Computed values

## delta-titanium hydride(110) surface, 10.8 Å film
r²SCAN results
z$_{max}$ − z$_{min}$ of the slab's atomic positions: 9.480 angstrom
minimum nearest-neighbour distance: 1.785 angstrom